With PBEsol ΔSCF on r²SCAN+rVV10 geometries, we obtain for a surface Al atom (bonded to F and 3 O, and to O of the adsorbate; 1.5 Å below the adsorbate-free surface's top heavy atom) beside intact adsorbed AlMe2(OiPr) on a-Al2O3 (7.2 F/nm²) (coverage 0.90 per nm²) (remark: its lab check passed, but had no case like this; one small patch, and a learned potential made the glass; the surface is metastable, as it has a lower form; its calibration, in a metal, may not carry over; a bond of the surface opens) a BE(Al 2p3/2) relative to E_vac of the surface prior to adsorption (single-line experimental calibration) of 81.27 eV.
Calculations on a surface Al atom (bonded to 8 Al, and to N of the adsorbate; level with the adsorbate-free surface's top heavy atom; one of 2 alike) beside the adsorbed product of the step N2H4 → NHNH2* + H* (N2H4 dissociates at a bond to H) on pristine Al(111) (coverage 0.91 per nm²) with r²SCAN ΔSCF on r²SCAN+rVV10 geometries (remark: its lab check passed, but had no case like this; the product may have lower forms) yield an Al 2p3/2 binding energy (referenced to the Fermi level, calibrated to one measured line) of 73.00 eV, a ΔBE(Al 2p3/2) vs. the substrate peak of 0.35 eV, an Al 2p3/2 core-level shift excluding final-state screening, relative to the same line of the substrate of 0.32 eV and an Al 2p3/2 final-state shift vs. the substrate line of 0.03 eV.
With r²SCAN ΔSCF on r²SCAN+rVV10 geometries, we obtain for a surface Al atom (bonded to 3 N, and to Cl of the adsorbate; 1.8 Å below the adsorbate-free surface's top heavy atom; one of 2 alike) beside intact adsorbed BCl3 on AlN(0001) with 3/4 ML of F (1 ML = one per top-layer Al atom) (coverage 1.00 per nm²) (remark: its lab check passed, but had no case like this; the slab has an unscreened polarization field; the slab's own field lowers the top's lines by roughly 0.55 eV against the substrate's; its calibration, in a metal, may not carry over; a bond of the surface opens) a BE(Al 2p3/2) relative to E_vac of the surface prior to adsorption (single-line experimental calibration) of 80.33 eV.